Simulation summary

compound  symmetry  system  theory  remark  result
TaNbC2  P-6m2  -  HISS  doubtful  electronic DOS in a window of about ±0.4 eV centered on the Fermi energy 0.302 states/eV per atom
Nb2Cr6Sn  Immm  -  PBEsol  -  electronic DOS in a window of about ±0.4 eV centered on the Fermi energy 0.808 states/eV per atom; excess enthalpy over a mechanical mixture of I4/mmm Nb8Sn and I4/mmm Cr8Sn 20.56 meV per atom
La2Cu3AuAs4  C222  -  r2SCAN  -  electronic DOS in a window of about ±0.4 eV centered on the Fermi energy 0.203 states/eV per atom
Sc4Hf3TaN8  R-3m  sulfur atom occupying a nitrogen lattice site (next to 3 Hf and 3 Sc), 1 in 16  HSE06  -  electronic DOS in a window of about ±0.4 eV centered on the Fermi energy 0.215 states/eV per atom
hexagonal GaTe  P6_3/mmc  beryllium atom occupying a gallium lattice site, 1 in 16  rVV10  -  electronic DOS in a window of about ±0.4 eV centered on the Fermi energy 0.106 states/eV per atom
RuNiCu2Al4  Amm2  cadmium atom occupying an aluminum lattice site (site 1 of 2), 1 in 16  PBEsol  -  electronic DOS in a window of about ±0.4 eV centered on the Fermi energy 0.320 states/eV per atom
HfTi4Mo3Si8  Pmm2  germanium atom occupying a silicon lattice site (site 2 of 4), 1 in 16  r2SCAN  -  electronic DOS in a window of about ±0.4 eV centered on the Fermi energy 0.503 states/eV per atom
La8SnSb3Te4  R-3m  neutral antisite antimony on the tellurium sublattice (site 1 of 2), 32-atom cell  r2SCAN  -  electronic DOS in a window of about ±0.4 eV centered on the Fermi energy 0.358 states/eV per atom